Crystal; Symmetry; System; Theory; Remark; Result
SiCl2F2(ads) on Mo3Si(110) with Si termination; -; -; detailed balance with unit sticking on r2SCAN+rVV10//rev-vdW-DF2; the same calculation in rev-vdW-DF2 missed its lab check on binding energies; "log10 of the desorption rate constant in s⁻¹ (200 °C) 12.5; log10 of the desorption rate constant in s⁻¹ (300 °C) 13.0; log10 of the desorption rate constant in s⁻¹ (400 °C) 13.3"
V_O defect in the interface region of a-HfO2 on a-In3GaZn2O8; -; d = 5.5 Å from interface 2 into a-HfO2, local coordination 3 × Hf; TASK; "one site in one model; shallow levels aren't counted; a lower structure may be missing"; stable charge across the gap of amorphous In3GaZn2O8 2 e
the reaction AlH3Cl* + RuCl3* → RuHCl3* + AlH2Cl* on Ru(0001); -; -; RPBE//rev-vdW-DF2; only an estimate, as no saddle converged; activation barrier from the separately adsorbed reactants 0.77 eV
rutile SnO2; P42/mnm; vacancy of O, charge +2, atom: O with 3 Sn at 2.02 to 2.21 Å, 2.5 Å from the defect; DFT (r2SCAN); -; "Bader charge of O (ground state) -1.25 e; change in the Bader charge of O (from the perfect crystal) 0.04 e"
Ge(100)-(2×1):H with one H per dimer atom; -; etch step (*Ge)2(*GeH)GeH + MeOH(g) → (*Ge)2(*GeH)Ge(OCH3) + H2(g) (MeOH replacing H), 1.28 nm² slab model; RPBE//r2SCAN+rVV10; not checked against measurements; "adsorption energy before reaction (negative if bound) 0.18 eV; reaction energy (from the separated reactants to the separated products) 0.16 eV; reaction energy (from the separated reactants to the adsorbed products, before desorption) 0.19 eV; desorption energy of the gaseous product -0.03 eV"
intergranular diffusion of Ag along the Σ9 (221)[1-10] symmetric tilt boundary in fcc Au; -; -; RPBE; the same calculation in r2SCAN missed its lab check; segregation energy from its most stable site in bulk Au (negative if bound) -0.03 eV
alpha-quartz silicon dioxide; -; N-Cu pair (N_O–Cu_i), charge -1, spin 1/2, about C1 symmetry, nucleus: O with 2 Si at 1.60 to 1.71 Å, 2.74 Å from the atom with the most spin; DD-PBE0 on HSE06 geometries; this charge is never the stable one; "isotropic ¹⁷O hyperfine coupling a -107 MHz; axial ¹⁷O hyperfine coupling b (A∥ = a + 2b) -22.3 MHz; quadrupole coupling eQVzz/h of ¹⁷O -4.70 MHz; net spin on the atom (in its Voronoi cell) 0.139 electrons"
MgGa; I41/a, tetragonal; structure optimized with r2SCAN; HSE06 + Boltzmann transport with a constant mean free path; the same calculation in r2SCAN missed its lab check; "apparent carrier density from the size of the mean Hall coefficient at 295 K 3.12 ×10²² cm⁻³; Hall mobility at 295 K per nm of mean free path 1.19 cm²/(V s)"